Simulation summary

MgMnBi$_{2}$S$_{4}$Br$_{2}$ (space group C2/m, no. 12), (110)-oriented surface, d$_{slab}$ = 11.1 Å by r²SCAN (remark: not the ground state) => conduction band minimum below the vacuum level 4.04 eV
InAl3N4 (space group R3m), (11-20) surface, 8.0 Å film by GGA-PBEsol => conduction band minimum below the vacuum level 4.00 eV
NaAlSe$_{2}$ (space group I$\bar{4}$2d, no. 122), (110)-oriented surface, d$_{slab}$ = 4.7 Å by revTPSS => conduction band minimum below the vacuum level 2.56 eV
BaScAuS$_{3}$ (space group Cmcm, no. 63), (110)-oriented surface, d$_{slab}$ = 11.3 Å by HISS => conduction band minimum below the vacuum level 3.08 eV
Ca2V2O7 (space group C2/m), (110) surface, 11.2 Å film by GGA-PBEsol => conduction band minimum below the vacuum level 3.59 eV
MgCd$_{2}$ZnSe$_{4}$ (space group P3m1, no. 156), (11$\bar{2}$0)-oriented surface, d$_{slab}$ = 4.2 Å by HSE => conduction band minimum below the vacuum level 3.29 eV
SrAs (space group P-6m2), (11-20) surface, 9.6 Å film by r²SCAN => conduction band minimum below the vacuum level 2.24 eV
Ga2AsSb (space group I-42d), (110) surface, 4.2 Å film by HSE => conduction band minimum below the vacuum level 3.54 eV